First-principles data

Sr3P4 (No. 43) / HSE06 hybrid DFT / optical permittivity ε_opt 7.81 / index of refraction 2.80 / optical anisotropy Δn 0.358 / R (below Eg) 0.224 / αel 29.9 Å³ per formula unit
CaLaCuSeS2 (No. 63) / HSE06 hybrid DFT / optical permittivity ε_opt 5.79 / index of refraction 2.41 / optical anisotropy Δn 0.167 / R (below Eg) 0.171 / αel 21.1 Å³ per formula unit